Simulation summary

formula & space group & theory & remark & mixing enthalpy with respect to I41md HfSe and I41md HfTe [meV atom⁻¹] \\
\hline
Hf4Te3Se & C2 & HSE06 & doubtful: it includes the strain energy of another functional's geometry & 40.67 \\
Hf2TeSe & Pc & r²SCAN & - & 63.81 \\
Hf4TeSe3 & C2 & optB88-vdW & doubtful: it includes the strain energy of another functional's geometry & 37.75 \\